DFT results

14H-SiC in P3m1, +1.6% uniaxial deformation along [1-100], cell otherwise fixed | GFN1-xTB (tight binding) | conduction-band effective mass 0.62 m_e [lab value: unstrained SiC (α, wurtzite, P63mc): electron mass = 0.6 m_e]
InAlO3 in R3m, on the lattice of GaAlO3 | PBE+D3(BJ) | conduction-band effective mass 0.19 m_e
HfO2 in C2/m | SCAN | conduction-band effective mass 2.37 m_e
ottemannite Sn2S3, (010) plane strained biaxially by +3% | DFT (LDA) | conduction-band effective mass 0.83 m_e
LaBiAl2O6 in R32, -0.75% biaxial strain in the (0001) plane | DFT-PBE | conduction-band effective mass 0.33 m_e
InSe, free-standing 2D crystal, uniaxial Δa/a_0 = +4%, with a the shortest lattice vector | DFT-PBE | conduction-band effective mass 0.38 m_e
Cd2SnGeO6 in R3, (0001) plane strained biaxially by +0.5% | DFT-PBE | conduction-band effective mass 0.14 m_e
ordered Ge2.5Si0.5N4 in Pm, (100) plane strained biaxially by -1% | DFT-PBEsol | conduction-band effective mass 0.30 m_e
ordered Ge1.5Si1.5N4 in Pm, (001) plane strained biaxially by -0.75% | DFT-PBEsol | conduction-band effective mass 0.37 m_e
KTlI2 in P-3m1 | PW91 | conduction-band effective mass 0.36 m_e
Cd5S4Se in R3m | PBE+D3 | conduction-band effective mass 0.10 m_e
LaYBr3Cl3 in P-6 | DFT-r2SCAN | conduction-band effective mass 2.54 m_e